| formula | symmetry | theory | magnetization M [Bohr magnetons per atom] |
|---|---|---|---|
| MnTiVO4 | Cm | DFT-PBEsol | 0.38 |